At the r2SCAN+rVV10 level, Bi2In4Mn3Te8Zn2 (Pmm2, orthorhombic) shows a shear modulus G of 15 GPa and a Young's modulus (Y) of 39 GPa.